Computed values

HSE predicts that Ca2SiS4 (calcium thiosilicate) in Ama2, #40 has a theoretical bandgap of 4.19 eV.
an optimally tuned hybrid gives HSSc in P63/mmc, #194 a theoretical bandgap of 1.88 eV.